Calculated properties

isolated Si adatom on a 1T-ZrS₂ monolayer by r²SCAN+rVV10 (remark: may depend on the cell and k-mesh) → distance to the nearest S atom (at the easiest hop's saddle) 2.23 Å, height above the clean surface's outermost atom (at the easiest hop's saddle) 1.33 Å, Bader charge (at the easiest hop's saddle) 1.31 e, magnitude of its Hirshfeld spin moment (at the easiest hop's saddle) 0.00 μB
CH₃OH on (CH₃)₃CN/Mo(110) at a precoverage of 2.9 (CH₃)₃CN/nm², periodic surface cell of 1.75 square nanometres by r²SCAN+rVV10//rev-vdW-DF2 (remark: the same calculation in rev-vdW-DF2 missed its lab check on clean surfaces) → adsorption energy (negative if bound) -0.57 eV
intermediate of the gas-phase ligand exchange Mo(CH2CHCH2)Cp(CO)2 + AlH(CH3)2 → MoHCp(CO)2 + Al(CH2CHCH2)(CH3)2, singlet state, after bond formation but before bond cleavage by ωB97X-D3(BJ) → Mo-C distance (bond that the reaction breaks) 2.29 Å, Mo-C Mayer bond order (bond that the reaction breaks) 1.24, Al-H distance (bond that the reaction breaks) 1.77 Å, Al-H Mayer bond order (bond that the reaction breaks) 0.26, Mo-H distance (bond that the reaction forms) 1.75 Å, Mo-H Mayer bond order (bond that the reaction forms) 0.62
α-Ga₂O₃ [R3̄c], As dopant on an O site, 1E20 defects/cm3 of charge +5, As shifted off its lattice site (interstitial-like, adjacent vacancy), no phonon scattering by carriers, direction-averaged by PBEsol (partly with r²SCAN force constants) + T-matrix and Boltzmann transport (remark: the same calculation in r2SCAN missed its lab check on dopants that give free carriers) → lattice thermal conductivity at 300 K (with only the defect's mass change) 14.7 W/(m K)
bare Co(0001) surface, ordered monolayer of the thiol C6H5F9S (R-SH → RS* + ½ H2, R = 1H,1H,2H,2H-perfluorohexyl), molecular coverage 2.72 nm⁻², 1 per periodic cell by optB88-vdW on rev-vdW-DF2 geometries (remark: not checked against measurements; noisy by about 0.05 eV) → work function of the uncoated surface 5.23 eV
amorphous indium gallium zinc oxide with an atomic ratio of In:Ga:Zn = 2:3:1, Zn atom (bonded to 4 O; 3.42 Å from the defect) at interstitial H (charge -1; as a hydroxyl; nearest metals Zn at 2.4 Å, In at 2.5 Å, In at 2.5 Å, Ga at 2.7 Å and Ga at 2.7 Å) by r2SCAN (remark: such values missed their lab check; a learned potential made the glass; metals trap two of the electrons, and in HSE06 such forms are almost never as stable as charge +1; the sign means little, as η is near 1) → quadrupole coupling C_Q of ⁶⁷Zn -8.9 MHz, field-gradient asymmetry η 0.97
rearranged form of fluorinated α-Al2O3(1-102), with terminal F and bridging F, after adsorbing 6.6 HF per nm², removal of one surface atom as AlF3(g), in-plane supercell area: 1.22 nm2 by rev-vdW-DF2//r²SCAN+rVV10 (remark: not checked against measurements; a rebuilt layer, which a real surface needn't reach; an upper bound) → removal energy (at the easiest site found, with any ligands taken from the surface) 2.58 eV
diffusion of the interstitial O along the coincidence interface of Si-terminated CoSi2(111) with bcc Ta(110), CSL-type match of 5:8 surface cells, in-plane rotation 24.7°, Ta strain 0.5% and -1.5% by r2SCAN (remark: this method missed its lab check; an idealized interface) → segregation energy from the same defect in bulk CoSi2 (negative if bound) -2.86 eV